| crystal | system | method | remark | shortest Al–Al bond length [angstrom] | longest Al–Al bond [angstrom] | interatomic distance of the Al-Cl bond (substrate to adsorbate) [angstrom] | interatomic distance of the Al-W bond (substrate to adsorbate) [angstrom] |
|---|---|---|---|---|---|---|---|
| Al(111) (clean surface) | surface Al atom (bonded to 7 Al, and to Cl and W of the adsorbate; 0.3 Å above the adsorbate-free surface's top heavy atom) beside intact adsorbed WCl5, adsorption density 0.91 nm⁻² | r²SCAN+rVV10 | may be in another magnetic state | 2.77 | 3.02 | 2.28 | 3.08 |